Calculated properties

K3Mn2F7 (I4/mmm)
functional: r2SCAN+rVV10
ΔHf: -3.0 eV atom⁻¹

Cu2BeSiSe4 (I-42m)
functional: r2SCAN+rVV10
ΔHf: -0.5 eV atom⁻¹